Simulation summary

Within MACE-MPA-0 (machine-learned potential), orthorhombic Ag4Cu (space group Cmcm) is found to have an enthalpy of formation of 0.1 eV atom⁻¹.
Al replacing Ge (Al_Ge) in hexagonal Zr5GeSb3 (space group P63/mcm) (on 1 of 4 sublattice sites) was studied in optPBE-vdW (remark: doubtful: it includes the strain energy of another functional's geometry), where its ΔE_sub equals 0.6 eV.
A (0001) slab of Ru4Co (approximately 11 Å thick, {111} in cubic notation) was studied in PBEsol+SOC (remark: doubtful), where its net magnetization equals 0.2 μB per atom.
Within r2SCAN meta-GGA, Co replacing Rh (Co_Rh) in monoclinic Hf3Rh2PdGaAl2 (space group Cm) (on 1 of 6 sublattice sites) is found to have a cell length a of 7.239 Å, a cell length b of 12.41 Å, a lattice constant c of 3.347 Å, a doped-site bond distance d_avg, averaged over the 9 nearest neighbours of 2.681 Å and a ΔV_atom/V_atom of -1.050 %.
orthorhombic BaScCuTe3 (space group Cmcm) was studied in r2SCAN meta-GGA, where its calculated largest energy gap near the Fermi level equals 0.477 eV and its calculated HOMO-LUMO gap equals 0.477 eV.
Neutral interstitial Si (Si_i) in tetragonal ordered Ge0.6Si0.4 (space group I-4m2) (in the silicon-rich limit, using a cell of 30 atoms) was studied in DFT (PBEsol) (remark: doubtful), where its formation energy E_f equals 3.4 eV.
Nb replacing Sn (Nb_Sn) in tetragonal CoSn2 (space group I4/mcm) (doped with 6.25% niobium) was studied in rSCAN, where its mean density of states in a window of roughly ±0.4 eV centred on EF equals 0.533 states/eV per atom.
P replacing Se (P_Se) (next to 3 Sn) in monoclinic SnPtS3Se (space group Cm) (on 1 of 6 sublattice sites) was studied in vdW-DF-cx, where its calculated largest energy gap near the Fermi level equals 0.755 eV and its calculated HOMO-LUMO gap equals 0.000 eV.
Within r2SCAN meta-GGA, a neutral vacant Ba site (Va_Ba) in tetragonal LiBaBi (space group P4/nmm) (24-atom host supercell, chemical potentials taken from the elemental phases) (remark: doubtful) is found to have a formation energy E_f of 3.5 eV.
Within DFT (PBEsol), a substitutional Pd impurity (Pd_Ti) in hexagonal close-packed Ti (on 1 of 36 sublattice sites) is found to have a mean density of states in a window of roughly ±0.4 eV centred on EF of 1.297 states/eV per atom.
Within rev-vdW-DF2, orthorhombic Sr5Ga2Bi (space group Fmmm) is found to have a mean density of states in a window of roughly ±0.4 eV centred on EF of 0.841 states/eV per atom.
Ge replacing As (Ge_As) in monoclinic Bi3AsS3 (space group P21/m) (on 1 of 4 sublattice sites) was studied in HSE06 hybrid DFT, where its calculated largest energy gap near the Fermi level equals 0.619 eV and its calculated HOMO-LUMO gap equals 0.000 eV.
Within AM05, monoclinic Cd2Zn2Hg2S3Se3 (space group Cm) is found to have a hole eff. mass (directional harmonic avg.) of 0.169 m_0.
Within r2SCAN+rVV10+SOC, orthorhombic HfPdSi2 (space group Pmc21) (remark: doubtful: it includes the strain energy of another functional's geometry) is found to have an enthalpy of formation of -0.5 eV atom⁻¹.
tetragonal ordered Mg0.25Cd0.5Hg0.25Te (space group I-4) was studied in HSE06 hybrid DFT, where its hole eff. mass (directional harmonic avg.) equals 0.239 m_0.
Within DFT (PBEsol), Lu replacing Sr (Lu_Sr) in monoclinic Sr2VNbO6 (space group C2/m) (on 1 of 6 sublattice sites) is found to have a mean density of states in a window of roughly ±0.4 eV centred on EF of 0.323 states/eV per atom, a degree of spin polarisation around EF of 57.64 %, a M_tot per cell of 6.595 Bohr magnetons and a largest local magnetic moment (spin contribution) of 1.504 Bohr magnetons.